{"compound": "KO3", "space_group": "P21", "method": "r²SCAN", "average of the 10 shortest interatomic distances from the K site [Å]": 2.906}